Calculated properties

Calculations on an O atom (neighbours Zn at 2.06 Å (which has 4 O), In at 2.17 Å (5 O), In at 2.22 Å (6 O), In at 2.33 Å (5 O); 2.49 Å from the defect) at an O vacancy (charge 0; the missing O was bonded to 3 In and 1 Zn; nearest metals In at 2.1 Å, Zn at 2.1 Å, In at 2.1 Å, In at 2.4 Å and In at 3.8 Å) in indium zinc oxide (amorphous, 5 In per 1 Zn) (1 eV smearing, energy calibration from the experimental ZnO peak position) with LAK with a full core hole on r2SCAN geometries (remark: such values missed their lab check; a learned potential made the glass; it may ionize in a larger cell) yield an onset of the O K-edge absorption (where the cross-section reaches 0.25 Mb) of 531.28 eV, a centroid of the O K-edge absorption (over 528 to 548 eV) of 537.75 eV, a peak energy of the O K-edge absorption (1st of 2 peaks) of 533.2 eV and a peak energy of the O K-edge absorption (2nd of 2 peaks) of 538.1 eV. Calculations on Ir on C's site in C (space group Fd-3m) (charge -1) with HSE06 (partly with r2SCAN force constants) + T-matrix (remark: not checked against measurements; from a small supercell, whose images affect the defect strongly; the force constants are rough) yield a lowest resonant phonon-scattering frequency (sharp or broad, from the scattering phase shifts) of 4.8 THz. With r2SCAN+rVV10, we obtain for a substrate-free ZrO₂ film with a thickness of 6 cation layers, cut parallel to the (100) plane of the polar Pca21 crystal (polar axis along c, 1×2 cell, no passivation, 2 Zr replaced by Dy with 1 vacant O site(s) per 51 Å² cell, dopants in the middle layers) (remark: not checked against measurements; the doped film is only metastable) a mean effective coordination number of Dy of 5.95, a mean bond length of Dy of 2.232 Å, a mean Bader charge of Dy of 2.08 e, a shortest distance from Dy to Dy of 3.72 Å, a shortest distance from Dy to O vacancy of 2.10 Å and a mean change in the bond vectors far from the dopants of 0.12 Å. With LAK with a full core hole on r2SCAN geometries, we obtain for an O atom (neighbours Ga at 1.91 Å (which has 4 O), Ga at 1.93 Å (4 O), Ga at 2.00 Å (4 O); 2.1 Å from the defect) at an O vacancy (charge +2; the missing O was bonded to 3 Ga; nearest metals Ga at 1.9 Å, Ga at 2.8 Å, Ga at 2.9 Å, Ga at 3.1 Å and Ga at 3.6 Å) in gallium zinc oxide (amorphous, 5 Ga per 1 Zn) (1 eV smearing, energy calibration from the experimental ZnO peak position) (remark: such values missed their lab check; a learned potential made the glass; includes a lasting rearrangement of the glass) an onset of the O K-edge absorption (where the cross-section reaches 0.25 Mb) of 532.44 eV, a centroid of the O K-edge absorption (over 528 to 548 eV) of 538.40 eV, a peak energy of the O K-edge absorption (1st of 2 peaks) of 533.6 eV and a peak energy of the O K-edge absorption (2nd of 2 peaks) of 542.0 eV. With ωB97M-V/SMD//B3LYP-D4 with 12 explicit outer waters and a learned potential's vibrations, we obtain for the aqueous conversion of [Ce(C4H2O4)(H2O)8]⁺ (capped square antiprismatic, doublet, ligand bound by 1 carboxyl O) to [Ce(C4H2O4)(H2O)6]⁺ (dodecahedral, doublet, ligand bound by 2 carboxyl O) (balanced by liquid water; ligand, in any protonation state: maleate) (remark: not checked against measurements; unsure by about 10 kJ/mol) a standard Gibbs energy change at 25 °C of 2.0 kJ/mol. Calculations on MgZnO₂, Pmc2₁ phase, with 6.25% of Zn replaced by Ga (1.3 × 10^21 cm^-3) (ordered-alloy model without spin-orbit coupling, periodic arrangement of neutral dopant atoms, undoped bulk r2SCAN cell dimensions) with HSE06 on r2SCAN geometries (remark: this method missed its lab check) yield an optical effective mass along a (undoped host with as many electrons in rigid bands) of 0.480 m_e, an optical effective mass along b (undoped host with as many electrons in rigid bands) of 0.496 m_e and an optical effective mass along c (undoped host with as many electrons in rigid bands) of 0.488 m_e. Calculations on a surface O atom (bonded to 2 Al, and to Al of the adsorbate; accepting an H bond from O; level with the adsorbate-free surface's top heavy atom) beside the adsorbed product of the step O-AlMe2* + O → O-AlMe(CH2)* + OH (earlier: AlMe3 monomer binds at O-H and loses Me as CH4) on hydroxylated α-Al2O3(0001), with 15.3 bridging OH per nm² (coverage 0.73 per nm²) with HSE06 ΔSCF on r2SCAN+rVV10 geometries (remark: its lab check passed, but had no case like this; the product may have lower forms) yield a core-level O 1s binding energy (from the vacuum level of the adsorbate-free surface, calibrated to one measured line) of 534.02 eV and a core-level O 1s binding-energy shift (relative to the substrate's own line) of -0.13 eV. With PBEsol on r2SCAN geometries, we obtain for Ir migration by the vacancy mechanism in RuSi (space group Pm-3m) (on Ru's site, paired with a vacancy of Ru, rich limits set by the pure elements or spontaneous vacancies, ignoring other compounds) (remark: the same calculation in r2SCAN missed its lab check; an upper bound; diffusion in real samples may be far faster) an activation energy of diffusion with equilibrium vacancies (Ru-rich) of 5.39 eV and an activation energy of diffusion with equilibrium vacancies (Si-rich) of 4.47 eV. Calculations on a single Re adatom on monolayer MoS2 (unreacted with the surface) with r2SCAN+rVV10 (remark: this method missed its lab check; the intact adatom is only metastable) yield a binding energy against the free atom (positive if bound) of 1.69 eV. With GGA-PBEsol, we obtain for perovskite CaTiO₃ with 6 Ca replaced by Ba and 6 Ti by Hf in a supercell of 8 formula units (space group P1, single quasi-random configuration, relaxed stress-free cell) (remark: not checked against measurements) a highest zone-center optical phonon (40-atom cell, no LO-TO splitting) of 824 cm-1. Calculations on a Ga atom (with a share of the trapped electrons; neighbours O at 1.85, 1.90 and 1.91 Å; nearest metal Ga at 2.38 Å; 1.56 Å from the defect) at an O vacancy holding one H (charge -1; as H on metal; the missing O was bonded to 2 In and 2 Ga; nearest metals Ga at 1.6 Å, Ga at 1.7 Å, In at 2.5 Å, In at 2.9 Å and In at 3.5 Å) in amorphous InGaZnO_x (In/Ga/Zn molar ratio 3/2/1) with HSE06 ΔSCF on r2SCAN geometries (remark: not checked against measurements; a learned potential made the glass; metals trap two of the electrons, and in HSE06 such forms are almost never as stable as charge +1; includes a lasting rearrangement of the glass; without the cell's charged background, about 0.2 eV higher per unit of positive charge) yield a core-level Ga 2p binding-energy shift (relative to its element's mean in the defect-free film) of -0.65 eV. Calculations on a calcium dopant on a gallium site paired with a boron dopant on a gallium site (Ca(Ga)–B(Ga)) in GaN (charge 0, spin 1/2, about Cs symmetry, nucleus: N with 4 Ga at 1.94 to 1.95 Å, 2.99 Å from the atom with the most spin, mean of 2 alike) with r2SCAN on HSE06 geometries yield a net spin on the atom (in its Voronoi cell) of 0.054 electrons. Calculations on a Zn atom (bonded to 5 O at 1.90 to 2.45 Å) in gallium zinc oxide (amorphous, 1 Ga per 2 Zn) (pristine, quenched model 4) with r2SCAN with semicore states (remark: such values missed their lab check; a learned potential made the glass) yield a quadrupole coupling C_Q of ⁶⁷Zn of 36.3 MHz. Calculations on RhCl(CO) on the Si-terminated RhSi(011) surface (MnP type, axes b < a < c) with a precoverage of 15.2 Si per nm² (in-plane cell area 1.58 nm²) with RPBE//rev-vdW-DF2 (remark: the same calculation in rev-vdW-DF2 missed its lab check on clean surfaces; an adsorbed state may be short-lived) yield a formation energy (against Rh(s), CH4(g), H2O(g), HCl(g) and H2(g)) of 0.27 eV. Calculations on a bilayer of GaSe-type GaInS2 (S-In-Ga-S from the bottom) on HfSe2 in AbC BccB stacking (sites labeled bottom to top, uppercase for anions and lowercase for cations, strained to the same lattice parameter) with r2SCAN+rVV10 (remark: not checked against measurements) yield an energy relative to AbC AbbA stacking of 9.93 meV per unit cell, an interlayer spacing between the facing atomic planes of 3.182 Å, an electrostatic potential step (vacuum above minus below) of 339.0 mV, an interlayer shear mode of rigid layers of 11.6 cm-1, an interlayer breathing mode of rigid layers of 27.2 cm-1 and an electron transfer from the lower layer to the upper of 1.25 ×10¹² cm⁻². With LAK on r2SCAN geometries, we obtain for an In atom (bonded to 5 O and 1 H; to 6 O without the defect; 1.97 Å from the defect) at an O vacancy holding one H (charge +1; as H on metal; the missing O was bonded to 2 In and 1 Zn; nearest metals In at 2.0 Å, Zn at 2.1 Å, In at 2.1 Å, Zn at 2.9 Å and Ga at 3.6 Å) in amorphous In-Ga-Zn oxide (In:Ga:Zn = 2:1:2) (remark: such values missed their lab check, which had only other elements; a learned potential made the glass) a quadrupole coupling C_Q of ¹¹⁵In of -40 MHz.